Computed values

Q: What does DFT-PBEsol give for LaAlO3 crystallized in a perovskite lattice ((111) film at -2% biaxial strain, space group C2/m, pseudocubic axes a ≤ b ≤ c) (remark: not checked against measurements)?
A: The unit cell parameter a is 3.733 Å, the lattice parameter b is 3.748 Å, the length of lattice vector c is 3.749 Å, the volume per formula unit is 52.43 Å³, the mean interoctahedral B–X–B bond angle is 168.9 degrees and the largest absolute difference between a cell angle and 90° is 1.4 degrees.

Task: estimate the transition-state theory on optB88-vdW//r2SCAN+rVV10 result for the reaction N-H* + MoCl5 → N-MoCl4* + HCl on NH2/NH-terminated amorphous Si3N4 (4.3 NH2/nm², 4.3 NH/nm²) (1.16 nm² cell, gas at 10 Pa) (remark: r2SCAN+rVV10 missed its lab check on sticking probabilities; includes a surface proton's move; its edge-sharing tetrahedra may be unusually reactive; one patch of a glass that a learned potential made; the adsorbed by-product has given its proton to another atom; the slab has a lower form).
Answer: log10 of the site-normalised net rate (s⁻¹) at 150 °C, parallel reactions not considered -4.3, log10 of the site-normalised net rate (s⁻¹) at 250 °C, parallel reactions not considered -1.1, log10 of the site-normalised net rate (s⁻¹) at 350 °C, parallel reactions not considered 1.1 and log10 of the site-normalised net rate (s⁻¹) at 450 °C, parallel reactions not considered 2.6

Task: estimate the DFT-r2SCAN result for a C–vacancy defect pair (C_S–V_S) in 2H-moly disulfide (2H polytype, at the measured lattice, charge 0) (remark: such values missed their lab check, which had only other elements).
Answer: initial-state Mo 3d BE shift vs. the perfect crystal (avg. of 3 atoms, 1.9 Å from defect center) -0.13 eV, initial-state S 2p BE shift vs. the perfect crystal (avg. of 6 atoms, 3.3 Å from defect center) 0.00 eV and initial-state S 2p BE shift vs. the perfect crystal (avg. of 6 atoms, 3.7 Å from defect center) 0.05 eV

Task: estimate the r2SCAN ΔSCF on HSE06 geometries result for an O atom (bonded to 2 Si at 1.60 to 1.61 Å with an angle of 131°; 4.4 Å from the defect's centre; 2.0 Å into the amorphous SiO2 from the interface) at an O vacancy (charge +2; 0.7 Å into the amorphous SiO2 from the interface) in a stack of o-phase Hf0.5Zr0.5O2(100) on an amorphous SiO2 layer (remark: atoms' shifts narrowly missed their lab check; one small model of the interface; the alloy is an ordered stand-in; atoms move off their sites; includes this model's interface dipole; not converged with the cell's size).
Answer: core-level O 1s binding-energy shift (relative to the mean line inside the orthorhombic Hf0.5Zr0.5O2 without the defect) 1.62 eV